Simulation summary

With r2SCAN meta-GGA, we obtain for a Zn atom (bonded to 4 O; 3.19 Å from the defect) at an O vacancy holding two H (charge +2; as one H on metal and a hydroxyl; the missing O was bonded to 2 Ga and 2 Zn; nearest metals Ga at 1.8 Å, Ga at 1.9 Å, Zn at 2.6 Å, Zn at 3.4 Å and Zn at 3.6 Å) in a-InGaZnO4 (low density, 5.24 g/cc) (remark: not checked against measurements; a learned potential made the glass; includes a lasting rearrangement of the glass; without the cell's charged background, about 0.2 eV higher per unit of positive charge; with the core hole its sign may differ) an initial-state contribution to the Zn 1s binding energy shift from the average over Zn atoms in the defect-free film of 0.18 eV and a Zn 1s binding energy shift in the initial-state approximation, relative to the same atom without the defect of 0.14 eV.